Simulation summary

1. low-density amorphous InGaZnO₄ (5.53 g/cm³), Ga atom (bonded to 5 O at 1.86 to 2.07 Å), no defects, quench #5: LAK on r²SCAN geometries (remark: such values missed their lab check; a learned potential made the glass) quadrupole interaction constant C_Q of the ⁷¹Ga nucleus -19.3 MHz